With r2SCAN, harmonic, we obtain for ordered TiGe0.75Si0.25 [No. 11] a r2SCAN frequency of the lowest optical mode at Γ (negative values denote imaginary frequencies) of 79 1/cm, a max. phonon frequency at q = 0 (r2SCAN, without NAC) of 390 1/cm, a lowest cell-doubling phonon frequency (r2SCAN, negative if imaginary) of 44 1/cm, a largest imaginary phonon frequency (r2SCAN, given as negative, 0 if none) of 0 1/cm, a maximum phonon wavenumber at the r2SCAN level of 408 1/cm and a mode-averaged phonon frequency ω_avg from the r2SCAN meta-GGA of 231 1/cm. Calculations on dizirconium silicide [No. 140] with r2SCAN, harmonic yield a r2SCAN frequency of the lowest optical mode at Γ (negative values denote imaginary frequencies) of 151 1/cm, a max. phonon frequency at q = 0 (r2SCAN, without NAC) of 339 1/cm, a lowest cell-doubling phonon frequency (r2SCAN, negative if imaginary) of 107 1/cm, a largest imaginary phonon frequency (r2SCAN, given as negative, 0 if none) of 0 1/cm, a maximum phonon wavenumber at the r2SCAN level of 340 1/cm and a mode-averaged phonon frequency ω_avg from the r2SCAN meta-GGA of 212 1/cm. Calculations on Pt2Si3 [P63/mmc] with r2SCAN, harmonic yield a r2SCAN frequency of the lowest optical mode at Γ (negative values denote imaginary frequencies) of -27 1/cm, a max. phonon frequency at q = 0 (r2SCAN, without NAC) of 346 1/cm, a lowest cell-doubling phonon frequency (r2SCAN, negative if imaginary) of -24 1/cm, a largest imaginary phonon frequency (r2SCAN, given as negative, 0 if none) of -27 1/cm and a maximum phonon wavenumber at the r2SCAN level of 409 1/cm. Calculations on pyrochlore-type scandium disilicate with r2SCAN, harmonic yield a r2SCAN frequency of the lowest optical mode at Γ (negative values denote imaginary frequencies) of -27 1/cm, a max. phonon frequency at q = 0 (r2SCAN, without NAC) of 879 1/cm, a lowest cell-doubling phonon frequency (r2SCAN, negative if imaginary) of -32 1/cm, a largest imaginary phonon frequency (r2SCAN, given as negative, 0 if none) of -32 1/cm and a maximum phonon wavenumber at the r2SCAN level of 938 1/cm. Calculations on NaTaN2 [No. 166] with r2SCAN, harmonic yield a r2SCAN frequency of the lowest optical mode at Γ (negative values denote imaginary frequencies) of -54 1/cm, a max. phonon frequency at q = 0 (r2SCAN, without NAC) of 679 1/cm, a lowest cell-doubling phonon frequency (r2SCAN, negative if imaginary) of -55 1/cm, a largest imaginary phonon frequency (r2SCAN, given as negative, 0 if none) of -55 1/cm and a maximum phonon wavenumber at the r2SCAN level of 719 1/cm. With r2SCAN, harmonic, we obtain for ErTiGe [No. 129] a r2SCAN frequency of the lowest optical mode at Γ (negative values denote imaginary frequencies) of 89 1/cm, a max. phonon frequency at q = 0 (r2SCAN, without NAC) of 260 1/cm, a lowest cell-doubling phonon frequency (r2SCAN, negative if imaginary) of 54 1/cm, a largest imaginary phonon frequency (r2SCAN, given as negative, 0 if none) of 0 1/cm, a maximum phonon wavenumber at the r2SCAN level of 264 1/cm and a mode-averaged phonon frequency ω_avg from the r2SCAN meta-GGA of 159 1/cm. Calculations on nickel orthotitanate [No. 227] with harmonic phonons (r2SCAN, with PBEsol+U's Born charges) yield a r2SCAN frequency of the lowest optical mode at Γ (negative values denote imaginary frequencies) of 162 1/cm, a max. phonon frequency at q = 0 (r2SCAN, without NAC) of 749 1/cm, a lowest cell-doubling phonon frequency (r2SCAN, negative if imaginary) of 112 1/cm, a largest imaginary phonon frequency (r2SCAN, given as negative, 0 if none) of 0 1/cm, a maximum phonon wavenumber at the r2SCAN level of 778 1/cm and a mode-averaged phonon frequency ω_avg from the r2SCAN meta-GGA of 365 1/cm. Calculations on ScTi2N3 [No. 71] with r2SCAN, harmonic yield a r2SCAN frequency of the lowest optical mode at Γ (negative values denote imaginary frequencies) of 217 1/cm, a max. phonon frequency at q = 0 (r2SCAN, without NAC) of 607 1/cm, a lowest cell-doubling phonon frequency (r2SCAN, negative if imaginary) of 153 1/cm, a largest imaginary phonon frequency (r2SCAN, given as negative, 0 if none) of 0 1/cm, a maximum phonon wavenumber at the r2SCAN level of 654 1/cm and a mode-averaged phonon frequency ω_avg from the r2SCAN meta-GGA of 393 1/cm. Calculations on Cs16IF15 [No. 225] with r2SCAN, harmonic yield a r2SCAN frequency of the lowest optical mode at Γ (negative values denote imaginary frequencies) of -34 1/cm, a max. phonon frequency at q = 0 (r2SCAN, without NAC) of 211 1/cm, a lowest cell-doubling phonon frequency (r2SCAN, negative if imaginary) of -36 1/cm, a largest imaginary phonon frequency (r2SCAN, given as negative, 0 if none) of -36 1/cm and a maximum phonon wavenumber at the r2SCAN level of 222 1/cm. Calculations on Pd4Cu3Si [No. 139] with r2SCAN, harmonic yield a r2SCAN frequency of the lowest optical mode at Γ (negative values denote imaginary frequencies) of 87 1/cm, a max. phonon frequency at q = 0 (r2SCAN, without NAC) of 250 1/cm, a lowest cell-doubling phonon frequency (r2SCAN, negative if imaginary) of 47 1/cm, a largest imaginary phonon frequency (r2SCAN, given as negative, 0 if none) of 0 1/cm, a maximum phonon wavenumber at the r2SCAN level of 271 1/cm and a mode-averaged phonon frequency ω_avg from the r2SCAN meta-GGA of 163 1/cm.